Calculated properties

Formula; Symmetry; Case; Method; Remark; Result
ZnPt₅Rh₄(110) surface; P4/mmm; 3.9 Å film; TM; -; vacuum work function 5.45 eV
AlMoTaTi; P4mm; niobium on the tantalum site, 1 in 8; r²SCAN; -; "lattice parameter a 3.274 Å; lattice parameter c 6.110 Å; average of the 14 shortest interatomic distances from the doping site 2.965 Å; lattice volume change on a per-atom basis 0.029 %"
Zr3NiO; Cmcm; Si substituting for Ni, 1 in 6; r²SCAN; -; density of states N(E) averaged over approximately EF ± 0.4 eV 0.674 states/eV per atom
ordered In₀.₆₂₅Ga₀.₃₇₅Se; Pm; neutral selenium vacancy (site 8 of 8), 32-atom cell, from the pure elements; LDA; doubtful: it includes the strain energy of another functional's geometry; ΔEf 2.24 eV